DFT results

With HSE06-D3(BJ) on r2SCAN+rVV10 geometries, we obtain for bilayer α-In2Se3 (tetrahedral sides facing each other) sliding from AcBbA BcCaB to AcBbA CaAbC stacking (at -2% biaxial strain, sites lettered from the bottom, anions in capitals) (remark: not checked against measurements; a layer's own planes slip at some shifts, so it may keep its form only by symmetry) a change in the potential step ΔV = V(vacuum above) − V(vacuum below) of 10.3 mV and a switchable 2D polarization (half the absolute change in out-of-plane dipole moment per unit area) of 0.046 pC/m.
With HSE06-D3(BJ) on r2SCAN+rVV10 geometries, we obtain for an antiparallel bilayer of HfS2 sliding from AbC AcB to AbC BaC stacking (under a vertical pressure of 8 GPa, sites lettered from the bottom, anions in capitals) (remark: not checked against measurements) a change in the potential step ΔV = V(vacuum above) − V(vacuum below) of 20.6 mV and a switchable 2D polarization (half the absolute change in out-of-plane dipole moment per unit area) of 0.091 pC/m.